DFT results

With r2SCAN, we obtain for an In atom (bonded to 5 O; 3.31 Å from the defect) at interstitial H (charge -1; as a hydroxyl; nearest metals Zn at 2.4 Å, Zn at 2.6 Å, In at 2.8 Å, Zn at 3.2 Å and In at 3.3 Å) in reduced-density amorphous InGaZnO₄ (ρ = 5.53 g cm⁻³) (remark: such values missed their lab check, which had only other elements; a learned potential made the glass; metals trap two of the electrons, and in HSE06 such forms are almost never as stable as charge +1) a ¹¹⁵In C_Q of -168 MHz and a η_Q of 0.72.